Crystal & Space group & Case & Theory & Remark & ΔE$_{f}$ [eV] \\
\hline
AlIn$_{2}$N$_{3}$ & #8 & V$_{\mathrm{N}}^{×}$ (site 4 of 6), vs. pure elements, 24 atoms/cell & PBE+D3 & doubtful: it includes the strain energy of another functional's geometry & 1.20 \\
BiSbSe$_{2}$Te & - & V$_{\mathrm{Se}}^{×}$ (next to 1 Bi and 2 Sb) in a sheet, vs. pure elements, 20 atoms/cell & PBE & doubtful: it includes the strain energy of another functional's geometry & 1.35 \\
GaAlH$_{6}$ & #74 & V$_{\mathrm{H}}^{×}$ (next to 2 Ga), vs. pure elements, 32 atoms/cell & r2SCAN+rVV10 & doubtful: it includes the strain energy of another functional's geometry & 0.90 \\
SnSiS$_{2}$Se$_{2}$ & #6 & Se$_{\mathrm{i}}^{×}$, vs. pure elements, 24 atoms/cell & LAK & doubtful: it includes the strain energy of another functional's geometry & 1.89 \\
ZnTlY$_{3}$P$_{4}$ & #215 & V$_{\mathrm{Y}}^{×}$, vs. pure elements, 36 atoms/cell & PBE & - & 6.33 \\
Ti$_{2}$ZrHfO$_{8}$ & #119 & V$_{\mathrm{O}}^{×}$ (site 2 of 2), vs. pure elements, 36 atoms/cell & PW91 & doubtful: it includes the strain energy of another functional's geometry & 5.96 \\
HfTiSi4 & Amm2 & neutral Si vacancy (site 3 of 4), 30-atom cell, from the pure elements & PBEsol & - & 1.61 \\
β-InSe & #194 & O$_{\mathrm{i}}^{×}$, -4.5% biaxial (0001) strain, 32-atom supercell, In-rich conditions & PBE+D3(BJ) & - & -0.16 \\
AlIn$_{2}$AsSb$_{2}$ & #156 & As$_{\mathrm{In}}^{×}$ (next to 1 As and 3 Sb), +2% biaxial epitaxial strain on (0001) (ordered-phase indexing), 24-atom simulation cell, elemental phases as reference & LDA & doubtful: it includes the strain energy of another functional's geometry & 1.35 \\
SnSi3 & Cmcm & neutral F interstitial, 32-atom cell, Si-rich & LDA & doubtful: it includes the strain energy of another functional's geometry & -2.29 \\
RuIr & P4/mmm & neutral Ru-on-Ir antisite, 32-atom cell, Ru-rich & PBE & - & 0.10 \\
sulvanite TaCu$_{3}$S$_{4}$ & - & Cu$_{\mathrm{Ta}}^{×}$, vs. pure elements, 32 atoms/cell & r2SCAN & doubtful: it includes the strain energy of another functional's geometry & 5.15 \\